crystal & space group & theory & remark & LO phonon at Γ [cm⁻¹] & lab value \\
\hline
TiN (titanium nitride) & - & OFR2 & the same as its TO mode, since it is a metal in this method & 532 & - \\
wakefieldite (YVO4) & - & r2SCAN & the highest of several in any direction & 968 & - \\
chalcopyrite AgGaS2 & I-42d & RPBE & the highest of several in any direction & 354 & - \\
ZnO (zinc oxide) & - & LDA & the highest of several in any direction & 559 & zone-centre LO phonon 72 meV (approximate) \\
spinel CdCr2O4 & Fd-3m & revPBE & the highest of several & 606 & - \\
GdFeO3 (gadolinium iron oxide) & No. 62 & HSEsol & the highest of several in any direction & 661 & - \\
perovskite KCoF3 & Pm-3m & PBEsol+U, on the crystal relaxed again in that, with a U of 3.32 eV on Co & the highest of several & 512 & - \\
tetragonal ErPO4 & - & revPBE & the highest of several in any direction & 1126 & - \\
scheelite-type PbMoO4 & - & LDA & the highest of several in any direction & 888 & - \\
α-KHF2 & No. 140 & revPBE & the highest of several in any direction & 1644 & - \\
orthorhombic SrBi2Nb2O9 & - & revPBE & the highest of several in any direction & 831 & - \\
K3SbS4 & Cmc21 & RPBE & the highest of several in any direction & 367 & - \\
normal spinel MgAl2O4 & - & r2SCAN0 & the highest of several & 884 & - \\
Cs2HfF6 (cesium hafnium fluoride) & No. 164 & PBE & the highest of several in any direction & 505 & - \\
KTaO3 & Pm-3m & r2SCAN & the highest of several & 807 & - \\
Cs2SnI6 (cesium tin iodide) & No. 225 & r2SCAN+D3 & the highest of several & 176 & - \\
ZrS3 (zirconium sulfide) & No. 11 & r2SCAN+D3 & the highest of several in any direction & 541 & - \\
wurtzite CdSe & - & LDA & the highest of several in any direction & 205 & zone-centre LO phonon 218 cm⁻¹ (hexagonal, infrared lattice spectra) \\
cubic Ag2MoO4 & - & r2SCAN & the highest of several & 864 & - \\
perovskite KMgF3 & No. 221 & revPBE & the highest of several & 488 & - \\
rhombohedral Sb2Te3 & - & r2SCAN+D3 & the highest of several in any direction & 165 & - \\
TiS3 (titanium sulfide) & No. 11 & PBE0 & the highest of several in any direction & 596 & - \\
delafossite CuGaO2 & R-3m & r2SCAN & the highest of several in any direction & 757 & - \\
delafossite CuInO2 & - & r2SCAN0 & the highest of several in any direction & 747 & - \\